Calculated properties

formula & space group & system & functional & remark & result \\
\hline
aqueous oxidation of the Si-As bond of SiH2(OH)-AsH2 (a cluster model of arsenic-doped silicon) by peracetic acid & - & stepwise oxidation mechanism, 3 additional explicit waters, etchant concentration 1 mol/L & r²SCAN-D4/SMD//B3LYP-D4 & this method missed its lab check; B3LYP-D4 and ωB97M-V disagree, so the saddle may be misplaced & activation free energy at 25 °C (largest rise from the reactants or any earlier minimum) 46.6 kJ mol⁻¹; per-bond log10 TST rate (rate in s⁻¹) for 1 M etchant at T = 25 °C 4.6 \\
gas-phase dissociation 1,3,5-C6H3F3⁺ → C6H3F2⁺ (SMILES Fc1c[c]cc(F)c1) + F & - & parent molecule: 1,3,5-trifluorobenzene & ωB97M-V//ωB97X-D3(BJ) & not checked against measurements & reaction energy for dissociation at 0 K 4.87 eV \\
the gas-phase protolysis WF6 + HCl → WClF5 + HF & - & - & PBE0-D3(BJ)//ωB97X-D3(BJ) & the same calculation in ωB97M-V missed its lab check on transition metals' reaction enthalpies & ΔH of reaction at 298 K 33.4 kJ mol⁻¹ \\
4H-silicon carbide & #186 & complex formed by As replacing Si and O at an interstitial site, 4H polytype, charge 0, spin 1/2, on the quasi-cubic site of Si, about C1 symmetry, nucleus: C with 4 Si at 1.88 to 1.90 Å, 3.6 Å from the atom with the most spin & hybrid DFT (HSE06) & this charge is never the stable one; probably depends on the cell's size & ¹³C isotropic hyperfine parameter a_iso 32.4 MHz; ¹³C anisotropic hyperfine parameter b (A∥ = a + 2b) 0.27 MHz; atomic spin population (Voronoi partitioning) 0.006 electrons; PAW-sphere s spin population of the atom 0.004 electrons \\
(120) twin interface in MnP-type NiSi & - & - & DFT (r2SCAN) & - & nearest-neighbor Ni-Ni distance (shortest) 2.35 Å; shortest Ni-Si contact 2.22 Å; nearest-neighbor Si-Si distance (shortest) 2.50 Å \\
WF6 + CH3 → WF5 + CH3F (abstraction, gas phase) & - & - & ωB97M-V//ωB97X-D3(BJ) & this method missed its lab check on activation energies; strong spin-orbit coupling is left out & enthalpy of activation at 298 K (doublet pathway, from separated reactants) 69.5 kJ mol⁻¹ \\
Al(iPr)3 adsorbed on hydroxylated α-Al2O3(0001), with 15.3 bridging OH per nm² & - & undissociated, 0.73 molecules/nm² & r²SCAN+rVV10 & - & distortion energy of the surface on adsorption 0.50 eV; E_def(adsorbate) 0.88 eV; E_int between the deformed adsorbate and surface -3.05 eV; non-local van der Waals contribution to the adsorption energy -0.72 eV \\
Pt adsorbed on free-standing monolayer 1T-SnS2 & - & - & r²SCAN+rVV10 & not checked against measurements & neutral-state formation energy with face-centred cubic platinum as the reference phase 1.09 eV \\
gaseous [YI3]2 & - & - & PBE0-D3(BJ) & - & shortest Y–I bond distance between the central atom and a ligand 2.800 Å; longest Y-I bond length, centre to ligand 3.308 Å; IAO net atomic charge on the central yttrium atom 0.84 e; Bader charge of the central Y atom 1.95 e; distance between the two central atoms 3.725 Å \\
ZrAl & #63 & antisite Zr on the Al sublattice & DFT (r2SCAN) & - & point-defect relaxation volume from a 192-site supercell calculation 8.2 Å³; shortest defect–Al distance 2.79 Å; displacement of the Zr defect atom from its site center 0.17 Å \\
Si2N2O & Cmc21 & B on Si's site next to a vacancy of O, charge 0, spin 1/2, about C1 symmetry, nucleus: Si with 3 N at 1.73 to 1.74 Å, with the most spin & PBEsol on HSE06 geometries & the isotropic part lacks core polarization & ²⁹Si a_iso -835 MHz; axial component b of the ²⁹Si hyperfine tensor (A∥ = a + 2b) -53.5 MHz \\
Be-doped rock-salt MgO (1 Be replacing Mg in 16 formula units) & - & (001) film, 0% epitaxial strain, R3m structure, pseudocubic cell with a ≤ b & r²SCAN+rVV10 & not checked against measurements & length of lattice vector a 4.175 Å; unit cell parameter b 4.175 Å; cell length c 4.175 Å; volume per f.u. 18.19 Å³; largest departure of a unit-cell angle from 90° 0.2 deg \\
EtOH adsorbed on θ-TaN(0001), with a full layer of NH in the places of the next N & - & undissociated, 1.12 molecules/nm² & r²SCAN+rVV10 & an idealized termination & distortion energy of the surface on adsorption 0.05 eV; E_def(adsorbate) 0.02 eV; E_int between the deformed adsorbate and surface -0.55 eV; non-local van der Waals contribution to the adsorption energy -0.25 eV \\
dissociation of adsorbed Si2H6 to adsorbed SiH3SiH2 and H on Rh(111) with 1.9 preadsorbed acetylacetonate ligands per nm² & - & 1.57 nm² cell, acac: acetylacetonate & harmonic transition-state theory on rev-vdW-DF2 & this method missed its lab check on clean surfaces' barriers; any barrier to entering the layer is left out; the saddle is mainly another motion than the bond's breaking & log10 of the unblocked reaction probability per gas-surface encounter at 300 °C (no blocking by the layer) -6.0 \\
W(OH)F4(a) → WOF4(a) + H(a) on the W(110) facet & - & - & rev-vdW-DF2 & - & O–H distance in the transition state, breaking bond 1.22 Å; modulus of the imaginary harmonic frequency of the transition structure on a rigid slab 1319 cm^-1; total net Bader charge of the adsorbed species in the TS geometry -1.40 e; ΔE_ZPE‡ for the forward reaction -0.17 eV \\
gaseous Ir(NH2)2 & - & name: diamidoiridium & B2GP-PLYP-D3(BJ)//ωB97X-D3(BJ) & not checked against measurements; a ground state's spin is unsure & adiabatic ionisation energy 7.98 eV \\
IGZO & #10 & complex formed by Mg replacing Zn and a Zn monovacancy, ordered rows of gallium and zinc, defect charge -2 & DFT (r2SCAN) & - & net Bader charge of one oxygen atom located 3.4 Å from the center of the defect, for the higher-valued of 2 kinds of site there -1.22 e; 2-atom average of the Zn net atomic charge (Bader) at 3.6 Å from the defect center 1.33 e; Bader partial charge q on one gallium atom lying 4.3 Å from the defect center 1.92 e \\
Ru (10-10), bare & - & reaction aniline → C6H6N* + H* (by C-H scission), surface cell area 0.92 nm², p = 10 Pa & transition-state theory on r²SCAN+rVV10 & this method missed its lab check on sticking probabilities; r2SCAN+rVV10's magnetism here may be an artefact & Arrhenius activation energy for reaction from the adsorbed state (250 °C) 0.18 eV; log₁₀ of the Arrhenius prefactor for the surface reaction starting from the adsorbed state, in s⁻¹, at 250 °C 13.1; log10 of the rate constant from the adsorbed state in s⁻¹ at 250 °C 11.3; log10(k_rev/s⁻¹) at 250 °C 6.1; log10 of the reaction probability per impingement at T = 250 °C 0.0 \\
organosilicate glass (SiCOH) with CH2 as a quarter of its bridges (modelled as Si32C16O48H32) & - & one triplet O2 molecule, at one cell's bottleneck, in a ring of 8 Si, 2 C and 6 O atoms, centred 2.11 Å from the nearest atom of the undisturbed glass, closest contact O to H 2.23 Å & r²SCAN+rVV10 & the glass is a bond-switching model; the search can miss sites where the gas takes an electron or reacts & site-to-site jump distance across the barrier 6.3 Å; maximum displacement of any glass atom between the initial and final states of the hop 0.1 Å; diffusion barrier of that individual hop from its less stable site, with coarser settings 0.79 eV; diffusion barrier of that individual hop from its more stable site, with coarser settings 0.85 eV \\
zinc-blende AlAs & F-43m & vacancy on As's site, charge +1, no free-carrier scattering, 1e20 defects/cm³ & HSE06 (partly with r²SCAN force constants) + T-matrix and Boltzmann transport & the same calculation in r2SCAN missed its lab check on dopants that give free carriers; the defect's scattering is probably a little low; a lower structure may have been missed; this charge state may not be the stable one; rough, as an atom is too loosely held to be harmonic & lattice thermal conductivity (LTC) at T = 200 K 23.8 W/(m K); lattice thermal conductivity (LTC) at T = 400 K 17.5 W/(m K); lattice thermal conductivity (LTC) at T = 600 K 14.0 W/(m K) \\
adsorbed CHCHCHCHCHO on Ir(111) & - & - & optB88-vdW//rev-vdW-DF2 & the same calculation in rev-vdW-DF2 missed its lab check; some starts fell apart, so it may be short-lived & formation energy E_f with respect to gaseous CH4, H2O and H2 4.51 eV \\
5-atom Al cluster on bare β-Si3N4(0001) & - & most stable configuration found, no reaction with the surface & rev-vdW-DF2 & the same calculation in r2SCAN+rVV10 missed its lab check; a cluster changed between flat and heaped in this method; the surface is metastable, as it has a lower form & energy gain per atom on clustering of isolated adatoms (positive if clustering is favorable) -0.27 eV; formation energy per atom relative to the bulk metal -0.87 eV; cohesive energy per atom of the adsorbed cluster, including its bonding to the surface, vs. free atoms (positive = bound) 4.22 eV; fragmentation energy, N → 3 + 2 atoms, both fragments adsorbed -0.40 eV \\
gas-phase silylation Rh(EtCp)(chd) + SiH4 → Rh(SiH3)(chd) + EtCpH & - & EtCpH: 1-ethylcyclopentadiene, chd: 1,3-cyclohexadiene & ωB97M-V//ωB97X-D3(BJ) & not checked against measurements; part of the path wasn't followed, so the barrier may be higher & TS enthalpy at 298 K relative to separated reactants (singlet pathway, step 2 of 2) 74.8 kJ mol⁻¹ \\
Cu(111) surface, no adsorbates or surface termination groups & - & reaction SiH2Cl* → SiH2* + Cl* (further dissociation; following SiH2Cl2 → SiH2Cl* + Cl*; the grafted Si is bonded to three Cu of the surface), surface supercell of 0.88 nm² & rev-vdW-DF2//r²SCAN+rVV10 & not checked against measurements & Ea 0.35 eV; reverse activation energy 0.18 eV \\